| formula | space group | case | theory | energy of the lowest-lying plasmon mode for the most conducting or the mean polarization [eV] |
|---|---|---|---|---|
| tetragonal InZn$_{2}$Y$_{2}$ | #127 | wavelength: 300, thickness: 10 | PBE, for the best-conducting or the mean polarisation | 12.34 |
| tetragonal Au$_{2}$MoTi$_{5}$ | #115 | - | r²SCAN+rVV10, for the best-conducting or the mean polarisation | 13.87 |